| compound | case | theory | shortest bond from adsorbate O to surface Al [Å] |
|---|---|---|---|
| H₂O/NiAl(110), clean surface | coverage 1.08 per nm², intact | RPBE | 2.17 |